At the scalar-relativistic r2SCAN level, the isolated neutral O–K diatomic system (lowest electronic state found, the interaction energy over the bare nuclei's repulsion) (remark: not checked against measurements) shows a screening function at an interatomic distance of 1.4 Å of 0.00171, a screening function at an interatomic distance of 1.5 Å of 0.000544, a screening function at an interatomic distance of 1.6 Å of -0.000444 and a screening function at an interatomic distance of 1.8 Å of -0.00188.
According to r2SCAN-D4/SMD//B3LYP-D4, Si–N bond cleavage in Si(CH2SiH3)(OH)2-NHSiH3 (a cluster model of SiCN) by OH⁻ in aqueous solution (3 further explicit waters, etchant at 1 mol/L, associative path) (remark: this method missed its lab check; ωB97M-V's Si-N barriers are far below those from measured etch rates) has a maximum Gibbs energy rise from the reactants or any minimum to a later transition state at 25 °C of 66.7 kJ/mol and a log10 of the Eyring rate constant per bond (s⁻¹) at 25 °C and 1 M etchant of 1.1.
According to B2GP-PLYP-D3(BJ)//ωB97X-D3(BJ), the gas-phase dissociative ionization e⁻ + Nb(NtBu)Cl2 → Nb(NtBu)Cl + Cl⁺ + 2 e⁻ (remark: not checked against measurements) has a 0 K thermochemical limit for the reaction of 17.92 eV.
According to BEEF-vdW on rev-vdW-DF2 geometries, an ordered monolayer of the thiol C2H6S (R-SH → RS* + H*, R = ethyl, H* on a surface anion) on bare α-Al2O3(0001) (remark: not checked against measurements; a small difference, which magnifies errors) has a ΔE per added molecule (2.56 → 3.41 molecules/nm², ΔE < 0 favorable) of -1.2 eV and a ΔE per added molecule (3.41 → 5.11 molecules/nm², ΔE < 0 favorable) of -1.3 eV.
At the HSE06 on r2SCAN+rVV10 geometries level, polar orthorhombic (Pca21) ZrO2 (clamped to the polar phase's (001) plane at +3% biaxial strain, in its own lowest orientation) (remark: not checked against measurements) shows a computed band-gap energy of 5.39 eV.
At the ωB97X-D3(BJ) level, gaseous TiCl(OH)⁺ (doublet, cation of: chloro(hydroxo)titanium) shows a zero point energy (ZPE) of 0.389 eV.
At the G0W0 from r2SCAN + r2SCAN+rVV10 relaxation energies level, an Au-for-W substitution in 2H-WSe2 (remark: spin-orbit coupling matters here, and is left out; less sure for a partly filled d or f shell; a doubtful quasiparticle; not converged with the cell's size; not checked against measurements) shows a (0/-1) thermodynamic transition level above the valence band edge of 0.97 eV.
According to ωB97M-V without VV10//ωB97X-D3(BJ), gaseous SnMe3(tBu) (name: (tert-butyl)trimethyltin) (remark: not checked against measurements) has a mean static electronic polarisability of 19.3 Å³.
According to r²SCAN, an In atom (bonded to 5 O; 2.71 Å from the defect) at interstitial H (charge +1; as a hydroxyl; nearest metals Zn at 2.5 Å, In at 2.5 Å, In at 2.7 Å, In at 2.7 Å and In at 2.8 Å) in amorphous In-Zn oxide (In:Zn = 1:2) (remark: such values missed their lab check, which had only other elements; a learned potential made the glass) has a C_Q (e²qQ/h) of ¹¹⁵In of 213 MHz and a ηQ of 0.48.
At the G0W0 from r2SCAN + r2SCAN relaxation energies level, interstitial Si in GaAl7N8 (space group Cm) (an ordered alloy) (remark: a lower state may be missing; an unsure finite-size correction; the host's gap may be too narrow; not converged with the cell's size; not checked against measurements) shows a (+4/+2) thermodynamic transition level above the valence band edge of 2.40 eV and a (+2/0) thermodynamic transition level above the valence band edge of 3.69 eV.
According to transition-state theory on ωB97M-V//r2SCAN+rVV10 with a CCSD(T) cluster correction, the reaction SiH2Cl* → SiH* + HCl(g) (elimination from an adsorbed fragment; the group's Cl leaves with one of its own H atoms) at two bonded surface atoms (Ge-SiH2Cl and Ge-H) on otherwise H-covered Si(110) (1.25 nm² cell) (remark: not checked against measurements; the products lie above the transition state) has a log10(k/s⁻¹) at 400 °C of -9.1, a log10(k/s⁻¹) at 600 °C of -3.9, a log10(k/s⁻¹) at 800 °C of -0.6 and a log10(k/s⁻¹) at 1000 °C of 1.6.
At the HSE06 on r2SCAN geometries level, a Zn atom (bonded to 5 O; to 4 O without the defect; 2.50 Å from the defect) at interstitial H (charge -1; as a hydroxyl; nearest metals Ga at 2.3 Å, Zn at 2.5 Å, Zn at 2.8 Å, Zn at 2.9 Å and Zn at 3.0 Å) in gallium zinc oxide (amorphous, 1 Ga per 1 Zn) (remark: such values missed their lab check; a learned potential made the glass; metals trap two of the electrons, and in HSE06 such forms are almost never as stable as charge +1; includes a lasting rearrangement of the glass) shows a ⁶⁷Zn quadrupole coupling constant (C_Q) of -11.3 MHz.
According to scalar-relativistic ωB97M-V, the isolated neutral Ca–Cd diatomic system (lowest electronic state found, head-on collision, by centre-of-mass energy) (remark: not checked against measurements) has a classical turning point at 1000 eV of 0.597 Å and a classical turning point at 3000 eV of 0.4058 Å.
At the r²SCAN level, an In atom (bonded to 6 O at 2.07 to 2.30 Å) in amorphous InGaZnO4 generated with a cooling rate of 270 K/ps (defect-free, quenched sample 2) (remark: such values missed their lab check, which had only other elements; a learned potential made the glass) shows a C_Q (e²qQ/h) of ¹¹⁵In of -134 MHz and a ηQ of 0.35.
At the one-shot HSE06 on r2SCAN+rVV10 orbitals and geometries level, an isolated GeO2(100) slab of 5 cation planes built from the α-PbO2-like Pbcn phase (indexed on a 4.3 × 5.3 × 4.8 Å cell, bare) (remark: not checked against measurements; the k-mesh can miss a band edge) shows an ionisation energy (mean of both faces) of 9.64 eV, an Eea averaged over the two sides of 6.04 eV and a computed band-gap energy (counting any surface states) of 3.60 eV.
At the binary-encounter-Bethe (BEB) theory on Hartree-Fock orbitals with an ωB97M-V threshold level, gaseous LuH3 (name: lutetium trihydride) (remark: not checked against measurements; Hartree-Fock's electronic state may differ from DFT's) shows a 10 eV total electron ionisation (EI) cross-section of 0.0863 Å², a 12 eV total electron ionisation (EI) cross-section of 0.803 Å², a 15 eV total electron ionisation (EI) cross-section of 2.09 Å², a 20 eV total electron ionisation (EI) cross-section of 3.65 Å², a 30 eV total electron ionisation (EI) cross-section of 5.25 Å² and a 50 eV total electron ionisation (EI) cross-section of 6.19 Å².